DFT results

Formula & Space group & System & Method & Remark & Result \\
\hline
tetragonal Ag$_{2}$NaCl$_{3}$ & I4/mmm, No. 139 & (100) facet, 5.8 Å thick film & MS1 & - & EA 3.52 eV \\
rhombohedral Zn$_{3}$MgSe$_{3}$Te & R3m, No. 160 & (11$\bar{2}$0) facet, 4.1 Å thick film & HISS+SOC & doubtful: it includes the strain energy of another functional's geometry & E$_{surf}$ 0.30 J/m2 \\
orthorhombic Ta$_{5}$Ti$_{5}$Si$_{6}$ & Amm2, No. 38 & neutral antisite titanium on the tantalum sublattice (TiTa) (next to 5 Si, 6 Ta and 4 Ti), pure-element reservoirs, 32-atom supercell & r2SCAN+SOC & - & E$_{form}$ -0.23 eV \\
orthorhombic Cu$_{3}$AsS$_{4}$ & Pmn2$_{1}$, No. 31 & titanium replacing arsenic (TiAs), 1 out of 4 & r2SCAN+D3(BJ) & - & substitutional energy -3.66 eV \\